Calculated properties

compound  symmetry  functional  formation enthalpy [eV atom⁻¹]
Cd4TeO7  F-43m, #216  DFT (LDA)  -1.12